Calculated properties

r²SCAN gives an O atom (bonded to 2 Ga and 1 Zn at 1.82 to 1.93 Å) in a-Ga-Zn-O (cation ratio Ga:Zn = 2:1) (defect-free, melt-quenched sample 5) (remark: such values missed their lab check; a learned potential made the glass) a C_Q (e²qQ/h) of ¹⁷O of 5.22 MHz and an electric field gradient asymmetry parameter of 0.47. DD-PBE0 on HSE06 geometries predicts that the complex formed by a substitutional magnesium impurity at the silicon site and a substitutional magnesium impurity at the silicon site in 4H-carborundum (4H polytype, charge -1, spin 3/2, on the hexagonal site of Si and the quasi-cubic site of Si, about C1 symmetry, nucleus: Mg with 4 C at 2.05 to 2.15 Å, part of the defect, 2.09 Å from the atom with the most spin) (remark: the isotropic part lacks core polarization) has an isotropic HFCC of magnesium-25 of 2.94 MHz and an anisotropic ²⁵Mg hyperfine coupling constant b (A∥ = a + 2b) of -0.90 MHz. HSE gives the complex formed by a substitutional silicon impurity at the zirconium site and a substitutional silicon impurity at the zirconium site in monoclinic zirconium oxide (P2_1/c, #14) (charge +1, spin 1/2, about C1 symmetry, nucleus: O with 2 Si at 1.66 to 1.88 Å and 1 Zr at 2.37 Å, 4.26 Å from the atom with the most spin) an isotropic hyperfine interaction with the oxygen-17 nucleus of -2.39 MHz, an electron–nuclear dipolar coupling constant T for ¹⁷O (A∥ = A_iso + 2T) of -3.56 MHz, a local spin population from Voronoi analysis of 0.019 electrons and a Np↑ − Np↓ in the atom's PAW sphere of 0.017 electrons. rev-vdW-DF2 predicts that the reaction Ru(acac)2(CO)2* → Ru(acac)(CO)2* + acac* on Ru(10-15) precovered with 8.9 H per nm² (1.69 nm² cell, acac: acetylacetonate) (remark: this method missed its lab check on clean surfaces' barriers; the barrier may be too high, as the path starts above the reactants' lowest state; DFT didn't follow the whole path) has an intrinsic activation energy of the surface step, from the adsorbed reactant of 0.57 eV. r²SCAN predicts that N on O's site next to Si on Al's site in rhombohedral LaAlO3 (R-3c) (charge +4, C1 symmetry, local vibrational mode: the highest of 5 found about its light atoms) (remark: its lab check passed, but had no case like this) has a ²⁸Si→³⁰Si isotope shift of the harmonic frequency for the defect's Si atom of -12.4 1/cm, an isotopic shift in harmonic frequency on replacing the defect's ¹⁴N with ¹⁵N of -3.0 1/cm and a change in harmonic vibrational frequency on ¹⁸O labelling of one ¹⁶O lying 1.60 Å from the Si of the defect of -9.7 1/cm. PBEsol ΔSCF on HSE06 geometries predicts that a Hf atom (bonded to 6 O at 1.98 to 2.41 Å and 2 F at 2.09 to 2.35 Å; bonded to the added F; 1.4 Å into the orthorhombic Hf0.5Zr0.5O2 from the interface) at an O vacancy with added 2 F (charge +2; 0.3 Å into the orthorhombic Hf0.5Zr0.5O2 from the interface) in a stack of orthorhombic Hf0.5Zr0.5O2(100) slab supported on non-crystalline SiO2 (remark: atoms' shifts narrowly missed their lab check; one small model of the interface; the alloy is an ordered stand-in; the defect has rebonded away from its first site; the frozen core made Hf's shifts 21% too large in test molecules) has a Hf 4f binding energy shift with respect to the same atom without the defect of 1.30 eV, a Hf 4f chemical shift due to initial-state effects, relative to the same atom in the defect-free system of 1.34 eV and a contribution of final-state screening to the hafnium 4f XPS shift compared with the same atom without the defect of -0.04 eV. r²SCAN gives the recoil ejection of SiBr from the surface of pristine Si(100) in the p(2×2) buckled-dimer reconstruction after an uptake of 6.8 Br atoms nm⁻² (recoil group: whole SiBr, direction: outward normal, Si-Si bonds to surface: 3, depth of group's Si below highest atom: 2.10 Å, cell: 1.18 nm², temperature: 0 K) (remark: Bader's method divides the host's own bonds unreliably) a net Bader charge of the kicked silicon atom prior to recoil of 0.59 e and an average net atomic charge (Bader) per Si atom bonded to it before the recoil is applied of 0.21 e. rev-vdW-DF2 predicts that solid Zr2(hmds)2(NMe2)4Cl2 (molecular crystal, space group C2/c, Z = 2 in the primitive cell) has a mean r(Zr–Cl) of 2.690 Å, a mean r(Zr–N) of 2.062 Å, a minimum intermolecular C–H distance of 2.79 Å, a shortest H···H contact between neighboring molecules of 2.25 Å and a shortest C···C contact between neighboring molecules of 3.67 Å. r²SCAN+rVV10//rev-vdW-DF2 predicts that the H2* → 2H* step on Rh(111) precovered with methylcyclopentadienyl (MeCp) at 2.5 per nm² (lateral cell area: 1.57 nm²) (remark: the same calculation in rev-vdW-DF2 missed its lab check on clean surfaces' barriers; any barrier to entering the layer is left out; no saddle, as the path falls straight to the products; the slab's lower magnetic state isn't used; the top lies below the separated reactants or products) has an energy of the highest point on the proposed path relative to the gas-phase reactant of -0.21 eV. r²SCAN+rVV10 predicts that HfO2:(Mg,W) in the polar Pca2₁ phase, on 6.25% and 6.25% of cation sites respectively (zero stress, single Hf28Mg2W2O64 SQS cell, homogeneous polarization switching with polar and spacer layers interchanged) (remark: not checked against measurements) has a polarization reversal barrier of 66.2 meV per formula unit, an energy of the switched state relative to the initial state, with the dopant sites unchanged of 4.0 meV per formula unit and a Psp (half the switching charge along c) of 53.5 μC cm⁻². r²SCAN+rVV10 gives free-standing GeO2 in the rutile structure (P42/mnm, (110) slab, thickness = 8 cation layers) (bare surfaces) (remark: not checked against measurements) a specific surface energy (mean of both faces) of 1.5 J m⁻², an excess energy over the rutile-type (P42/mnm) bulk crystal of 203.5 meV per cation and a magnitude of the vacuum potential step across the slab of 0.00 eV. PBEsol on HSE06 geometries gives a substitutional zinc impurity at the silicon site in zincblende SiGe (an ordered alloy, charge 0, spin 1, about C3v symmetry, nucleus: Ge with 1 Zn at 2.37 Å and 3 Si at 2.39 Å, 3.99 Å from the atom with the most spin) (remark: probably depends on the cell's size; rough, as it's sensitive to the k-mesh; the isotropic part lacks core polarization) a ⁷³Ge Fermi contact hyperfine interaction of 1.85 MHz and a ⁷³Ge anisotropic hf coupling A_aniso (A∥ = A_iso + 2A_aniso) of 0.31 MHz.